Q: What does r²SCAN+rVV10 give for AsCa3N [Imma]?
A: The static dielectric constant is 24.9.

Q: What does DFT (r2SCAN) give for AlNaO6Si2 [P43212]?
A: The static dielectric constant is 6.3.
In experiments on AlNaO6Si2 (jadeite, C2/c), the static permittivity is 10 (298 K).

Q: What does hybrid DFT (HSE06) give for LiBiTi2O6 [R3]?
A: The static dielectric constant is 76.3.

Task: estimate the r²SCAN+rVV10 result for HgSnTe4Tl2 [I-42m].
Answer: static dielectric constant 31.7